H/Ge(100)-(2×1) with H-Ge-Ge-H dimers, etch step (*Ge)GeI3 → *GeI + GeI2(g) (GeI2 leaving; once the site has reacted with 2 HI), 1.28 nm² supercell | HSE06-D3(BJ)//r2SCAN+rVV10 (remark: its k-points omit Γ, so the gap may be too wide; may include the relief of strain in an etched pit) | computed E_LUMO − E_HOMO of the reacted thin slab (surface states counted, any gas product removed) 1.84 eV | vacuum-aligned highest occupied level of the product slab, free of gaseous products -5.35 eV | vacuum-referenced energy of the slab's lowest unoccupied state after reaction and desorption of any volatile product -3.51 eV